First-principles data

## Ti<sub>3</sub>MoIr<sub>2</sub>(100) slab (Cmmm), 10.9 Å thick
DFT (LDA) results
workfunction: 4.36 eV

## SnPt<sub>3</sub>Se<sub>8</sub> (C2/m)
OFR2 results
calculated highest occupied to lowest unoccupied eigenvalue gap: 0.068 eV